Simulation summary

formula & symmetry & system & method & result \\
\hline
gamma-copper molybdate & P-1 & (010) face, terminated by O over O, Cu, MoO and O & DFT-r2SCAN & outer atoms move out from slab middle (O) -0.10 Å \\
BaPt$_{3}$Au$_{2}$ & P6/mmm & (11-21) face, terminated by half a plane of Pt over BaPt$_{2}$Au$_{2}$ & DFT-r2SCAN & outer atoms move out from slab middle (Pt) -0.44 Å \\